Er2HfS5 (space group Pnma), S vacancy, site 8d at 0.1 0.04 0.66; r²SCAN with HSE06 band edges (remark: further charges may be stable; 4f levels left out); (2+/1+) CTL above the VBM: 1.70 eV; (2+/1+) CTL below the CBM: 0.38 eV
La(CN2)Cl (space group P2_1/m, monoclinic), N_{i}; r²SCAN with HSE06 band edges (remark: further charges may be stable); (3+/2+) CTL above the VBM: 0.47 eV; (3+/2+) CTL below the CBM: 4.19 eV; (2+/0) CTL above the VBM: 1.22 eV; (2+/0) CTL below the CBM: 3.44 eV; (0/1−) CTL above the VBM: 1.96 eV; (0/1−) CTL below the CBM: 2.70 eV
β-AgVO3 (space group Cm), W on V's site, site 2a at 0.42 0 0.64; HSE06 hybrid DFT (remark: further charges may be stable); (1+/0) CTL above the VBM: 1.82 eV; (1+/0) CTL below the CBM: 1.03 eV
InGaZnO4 (IGZO) (space group P2/m, monoclinic), (V_{In}–Ga_{Zn}) defect complex, chemically ordered alloy; PBE0 (remark: Ga_Zn–v_In can rearrange into a lower defect); (1−/2−) CTL above the VBM: 1.64 eV
Sr3Si2As4 (space group C2/c, monoclinic), V_{As}, Wyckoff position 8f (0.24, 0.43, 0.25); r²SCAN+rVV10 with HSE06 band edges (remark: further charges may be stable); (1+/0) CTL above the VBM: 1.47 eV; (1+/0) CTL below the CBM: 0.03 eV
ordered Ge0.75Si0.25O2 (space group P3_221, trigonal), Ge_{i}; r²SCAN with HSE06 band edges (remark: further charges may be stable); (4+/3+) CTL above the VBM: 0.98 eV; (4+/3+) CTL below the CBM: 4.87 eV; (3+/2+) CTL above the VBM: 1.08 eV; (3+/2+) CTL below the CBM: 4.77 eV; (2+/0) CTL above the VBM: 3.24 eV; (2+/0) CTL below the CBM: 2.61 eV
Ga2TeS4 (space group I4/m, tetragonal), V_{S}; r²SCAN+rVV10 with HSE06 band edges; (2+/0) CTL above the VBM: 0.41 eV; (2+/0) CTL below the CBM: 2.18 eV; (0/1−) CTL above the VBM: 0.86 eV; (0/1−) CTL below the CBM: 1.72 eV
alpha-V2O5 (space group Pmmn), interstitial H; r²SCAN+rVV10 with HSE06 band edges; (1+/0) CTL above the VBM: 2.44 eV; (1+/0) CTL below the CBM: 0.82 eV
Zn3BeTe4 (space group P-43m), F on Te's site; r²SCAN+rVV10 with HSE06 band edges; (1+/1−) CTL above the VBM: 1.24 eV; (1+/1−) CTL below the CBM: 1.54 eV; (1−/2−) CTL above the VBM: 2.07 eV; (1−/2−) CTL below the CBM: 0.71 eV; (2−/3−) CTL above the VBM: 2.55 eV; (2−/3−) CTL below the CBM: 0.22 eV
InSbS3 (space group Pnma, orthorhombic), Sn_{Sb}; r²SCAN+rVV10 with HSE06 band edges (remark: further charges may be stable); (1+/1−) CTL above the VBM: 0.82 eV; (1+/1−) CTL below the CBM: 1.31 eV
Pd3P2S8 (palladium thiophosphate) (space group P-3m1, trigonal), F_{S}, 2d site at (1/3, 2/3, 0.6); HSE06 hybrid DFT; (1+/0) CTL above the VBM: 1.99 eV; (1+/0) CTL below the CBM: 0.61 eV; (0/1−) CTL above the VBM: 2.06 eV; (0/1−) CTL below the CBM: 0.53 eV
Pb2ZrTiO6 (PZT 50/50) (space group P4mm, tetragonal), V_{Ti}; r²SCAN with HSE06 band edges (remark: further charges may be stable); (4+/1+) CTL above the VBM: 0.52 eV; (4+/1+) CTL below the CBM: 2.96 eV; (1+/0) CTL above the VBM: 0.56 eV; (1+/0) CTL below the CBM: 2.92 eV; (0/4−) CTL above the VBM: 0.81 eV; (0/4−) CTL below the CBM: 2.67 eV
anti-Ruddlesden-Popper Ca4Sb2O (space group I4/mmm, tetragonal), Se_{Sb}; HSE06 hybrid DFT; (1+/0) CTL above the VBM: 1.54 eV; (1+/0) CTL below the CBM: 0.00 eV
Ag2GaAlTe4 (space group I-4, tetragonal), V_{Ga}; HSE06 hybrid DFT; (2−/3−) CTL above the VBM: 1.03 eV; (2−/3−) CTL below the CBM: 0.61 eV
trirutile zinc antimonate, V_{Zn}; r²SCAN with HSE06 band edges (remark: further charges may be stable); (1−/2−) CTL above the VBM: 1.24 eV; (1−/2−) CTL below the CBM: 1.52 eV
Ba2Ga6O11 (space group Pnnm, orthorhombic), K_{Ba}, 4g site at (0.03, 0.15, 0); r²SCAN with HSE06 band edges (remark: further charges may be stable); (0/1−) CTL above the VBM: 1.21 eV; (0/1−) CTL below the CBM: 3.32 eV